First-principles data

At the r2SCAN ΔSCF on r2SCAN+rVV10 geometries level, a surface Zn atom (bonded to 3 O, and to C of the adsorbate; 1.0 Å below the adsorbate-free surface's top heavy atom) beside reacted AlMe3 (split into C2H6Al (on O) and CH3 (on Zn)) on hydroxylated (0001) surface of wurtzite ZnO with 5.6 bridging OH groups per nm² (adsorption density 0.92 nm⁻²) (remark: its lab check passed, but had no case like this; the slab has an unscreened polarization field; the slab's own field lowers the top's lines by roughly 0.2 eV against the substrate's; other products may be lower) shows an E_B(Zn 2p3/2) − E_B(substrate Zn 2p3/2) of -0.31 eV and a Zn 2p3/2 BE shift from the substrate line (initial-state part only) of -0.11 eV.